Computed values

amorphous SiO2 with a surface OH density of 4.1 nm⁻², etch step (*O)3SiF + H2O(g) + H2O(g) → (*O)2SiF(OH) + *OH + H2O(g) (H2O breaking the Si-O back bond, with a second H2O as the proton's relay), site: Si, initial bonds: F 1.58 Å, O 1.60 Å, O 1.61 Å, O 1.63 Å, bond broken: 1.61 Å, cell area: 1.45 nm² by r2SCAN+rVV10 (remark: one patch of a glass that a learned potential made; one site of one small amorphous model; other bonds change too; the reference surface relaxed to a lower form; the surface is metastable, as it has a lower form) => equilibrium length of the product's new Si-O bond 1.62 Å, equilibrium length of the product's new O-H bond 0.98 Å